Q: What does GGA-PBEsol give for monoclinic MgZnO$_{2}$ in Cm, no. 8 (biaxially strained by +1.6% in the (001) plane) (remark: doubtful)?
A: The hole effective mass (harmonic mean over directions) is 0.880 m₀.

Task: estimate the r²SCAN result for monoclinic GaNbO$_{4}$ in C2/m, no. 12.
Answer: formation energy per atom -2.61 eV per atom

Q: What does SevenNet-l3i5 (machine-learned potential) give for W6InSn in Pm-3 (remark: without LO-TO splitting)?
A: The ω$_{max}$(Γ) is 220 cm⁻¹.

Task: estimate the rev-vdW-DF2 result for rhombohedral PtS$_{2}$ in R$\bar{3}$m, no. 166 (at 8 GPa).
Answer: calculated minimum vertical band gap 0.792 eV

Q: What does optB88-vdW give for hexagonal CdSe (ε_[1$\bar{1}$00] = -2.4%, uniaxial)?
A: The calculated minimum vertical band gap is 0.370 eV.
As measured, unstrained CdSe (P63mc) has a band gap of 1.7 eV (300 K).

Task: estimate the r2SCAN+rVV10 result for monoclinic Mo$_{4}$ZrSTe$_{9}$ in Cm, no. 8.
Answer: density of states within about 0.4 eV of the Fermi energy 0.329 states/eV per atom

Q: What does HSE give for orthorhombic FePtCo$_{14}$ in Amm2, no. 38 (remark: doubtful: it includes the strain energy of another functional's geometry)?
A: The formation energy per atom is -0.18 eV per atom.

Q: What does optB86b-vdW give for monoclinic Ba$_{3}$Sr$_{3}$SnPb$_{2}$Ge$_{3}$ in C2, no. 5 (remark: doubtful: it includes the strain energy of another functional's geometry)?
A: The formation energy per atom is -0.64 eV per atom.

Q: What does HSE give for tetragonal Tl$_{2}$MnSnTe$_{4}$ in I$\bar{4}$2m, no. 121?
A: The bulk modulus is 21 GPa.

Task: estimate the GFN1-xTB (tight binding) result for rhombohedral Sn$_{3}$Si$_{2}$ in R3m, no. 160 (ε_[11$\bar{2}$0] = +0.8%, uniaxial).
Answer: energy difference ΔE with respect to the unstrained lattice 0.336 meV atom⁻¹ and axial stress under uniaxial loading (tensile positive) 0.469 GPa

Task: estimate the GGA-PBEsol result for monoclinic ZrNb$_{2}$Si$_{3}$Ge$_{3}$ in C2, no. 5.
Answer: calculated band gap 0.00 eV

Task: estimate the rev-vdW-DF2 result for monoclinic MnNiSeS$_{3}$ in Cm, no. 8.
Answer: formation energy per atom -0.48 eV per atom

Q: What does CAM-B3LYP give for rhombohedral CaFeSb$_{2}$O$_{6}$ in R3, no. 146 (in the CaFeBi$_{2}$O$_{6}$ lattice)?
A: The calculated band gap is 5.37 eV.

Task: estimate the r²SCAN result for tetragonal NbCo$_{4}$Mo$_{5}$ in P4/mmm, no. 123 (remark: doubtful).
Answer: density of states within about 0.2 eV of the Fermi energy 0.661 states/eV per atom

Q: What does HSE06+D3 give for triclinic C$_{2}$H$_{8}$FNOGe in P$\bar{1}$, no. 2 (at 4.5 GPa)?
A: The ρ is 2.356 g cm⁻³, the mean nearest-neighbor separation is 1.277 angstrom and the mean distance between the fluorine site and the 2 closest atoms is 2.022 angstrom.

Q: What does DFT-LDA give for orthorhombic CPb$_{3}$ in Pmmn, no. 59?
A: The density of states within about 0.2 eV of the Fermi energy is 0.448 states/eV per atom.